Calculated properties

With DFT-HSE06, we obtain for a Sb substitutional on C (SbC) in CN₄Si₂ in Aea2, orthorhombic (remark: the host's gap may be too narrow; this method missed its lab check) a transition level above valence band (0/-1) of 1.96 eV and a transition level below conduction band (0/-1) of 3.82 eV.
Calculations on the etch step (*N)2(*NH)SiF + HF(g) → (*N)2SiF2···*NH2 (HF adding across the Si-N back bond (to *NH), with a neighbouring group of the surface as the proton's relay) on β-Si3N4(0001) with 6.0 NH2 and 6.0 NH per nm² (1.50 nm² cell) with transition-state theory on HSE06-D3(BJ)//r²SCAN+rVV10 (remark: r2SCAN+rVV10 missed its lab check on barriers; a higher saddle may lie on the way; other bonds change too) yield a log10 of the rate of crossing the barrier in s⁻¹ (from the gas at 1 Torr, per free site, 250 °C) of -5.0, a log10 of the rate of crossing the barrier in s⁻¹ (from the gas at 1 Torr, per free site, 600 °C) of -2.3, a log10 of the rate constant of crossing the barrier in s⁻¹ (from the adsorbed state, 25 °C) of -11.5, a log10 of the rate constant of crossing the barrier in s⁻¹ (from the adsorbed state, 250 °C) of -1.5 and a log10 of the rate constant of crossing the barrier in s⁻¹ (from the adsorbed state, 600 °C) of 3.9.
With r²SCAN+rVV10, we obtain for the reaction Si-H + H2S → Si-SH + H2 of one molecule with one Si-H bond in Si₄₀C₄₄H₆₀ model of a-SiC:H at 42 at% H (at one 1.48 Å bond picked as typical, with the attacked Si bonded to 1 H, 1 C and 2 Si, and the leaving H to 1 Si, with the molecule beside it, before it reacts) (remark: the glass is a bond-switching model) a Bader charge of the attacked Si of 1.01 e, a Bader charge of the leaving H of -0.66 e, a Bader charge of the molecule's S of 0.02 e and a Bader charge of the transferred H of -0.01 e.
Calculations on Mg at an interstitial site (Mgᵢ) in BN in F4̄3m, cubic (with 1 × 10²⁰ cm⁻³ of charge-neutral defects) with PBEsol (partly with r²SCAN force constants) + T-matrix and Boltzmann transport (remark: the same calculation in r2SCAN missed its lab check; from a small supercell, whose images affect the defect strongly) yield a reduction of the lattice thermal conductivity at 300 K of 70 % and an added thermal resistivity at 300 K of 2.7 m K/kW.